Computed values

When Si₂GeO₆ (No. 46) is calculated with HSE06 (remark: doubtful: it includes the strain energy of another functional's geometry), the energy of mixing from SiO2 and GeO2 in the Ibam structure is 1.871 meV/atom.